Simulation summary

r2SCAN run on amorphous indium zinc oxide with an atomic In:Zn ratio of 2:1, Zn atom (bonded to 4 O at 1.93 to 2.02 Å), quenched, defect-free, sample ID 8 (remark: such values missed their lab check; a learned potential made the glass) finished: quadrupole coupling C_Q of ⁶⁷Zn = 15.2 MHz, field-gradient asymmetry η = 0.35